DFT results

tetragonal Sr5Ru2O9 (space group I4/mmm, tetragonal), (001) face by DFT (r2SCAN) => specific surface energy 0.78 J/m^2
orthorhombic K2Cu3Se3 (space group Cmc2_1, orthorhombic) by r2SCAN+rVV10 => magnetic moment 0.00 Bohr magnetons per atom